Calculated properties

Compound	Space group	Method	Result
NiZn2	P4/mmm	r2SCAN	modulus of the zinc nuclear quadrupole coupling e²Qq/h 30.1 MHz; highest nuclear quadrupole resonance frequency of zinc 8.56 MHz
ScZrTiAl	P4/nmm	r2SCAN	modulus of the zirconium nuclear quadrupole coupling e²Qq/h 8.55 MHz; highest nuclear quadrupole resonance frequency of zirconium 2.56 MHz; principal component of the electric field gradient at the titanium site 0.27 ×10²¹ V/m²; EFG asymmetry parameter η at the Ti site 0.00; modulus of the titanium nuclear quadrupole coupling e²Qq/h 1.63 MHz; highest nuclear quadrupole resonance frequency of titanium 0.348 MHz
LaNi2Ge	R-3m	r2SCAN	modulus of the nickel nuclear quadrupole coupling e²Qq/h 15.3 MHz; highest nuclear quadrupole resonance frequency of nickel 7.63 MHz; principal component of the electric field gradient at the germanium site 7.88 ×10²¹ V/m²; EFG asymmetry parameter η at the Ge site 0.00; modulus of the germanium nuclear quadrupole coupling e²Qq/h 37.3 MHz; highest nuclear quadrupole resonance frequency of germanium 6.22 MHz
Sr2BiGaO6	I4/m	r2SCAN	modulus of the bismuth nuclear quadrupole coupling e²Qq/h 5.41 MHz; highest nuclear quadrupole resonance frequency of bismuth 0.902 MHz; principal component of the electric field gradient at the gallium site 2.99 ×10²¹ V/m²; EFG asymmetry parameter η at the Ga site 0.00; modulus of the gallium nuclear quadrupole coupling e²Qq/h 12.4 MHz; highest nuclear quadrupole resonance frequency of gallium 6.19 MHz
CuNiPdO4	Imma	r²SCAN+U	modulus of the nickel nuclear quadrupole coupling e²Qq/h 7.43 MHz; highest nuclear quadrupole resonance frequency of nickel 3.72 MHz
Cs3K3SrI8	R-3m	r²SCAN+rVV10	modulus of the potassium nuclear quadrupole coupling e²Qq/h 0.650 MHz; highest nuclear quadrupole resonance frequency of potassium 0.331 MHz; principal component of the electric field gradient at the strontium site 0.55 ×10²¹ V/m²; EFG asymmetry parameter η at the Sr site 0.00; modulus of the strontium nuclear quadrupole coupling e²Qq/h 4.09 MHz; highest nuclear quadrupole resonance frequency of strontium 0.681 MHz
PdIn6Ge2	P-62m	r2SCAN	modulus of the germanium nuclear quadrupole coupling e²Qq/h 9.50 MHz; highest nuclear quadrupole resonance frequency of germanium 1.58 MHz
CaPd2Zn2	I4/mmm	r2SCAN	modulus of the palladium nuclear quadrupole coupling e²Qq/h 88.1 MHz; highest nuclear quadrupole resonance frequency of palladium 26.4 MHz; principal component of the electric field gradient at the zinc site 0.67 ×10²¹ V/m²; EFG asymmetry parameter η at the Zn site 0.00; modulus of the zinc nuclear quadrupole coupling e²Qq/h 1.96 MHz; highest nuclear quadrupole resonance frequency of zinc 0.589 MHz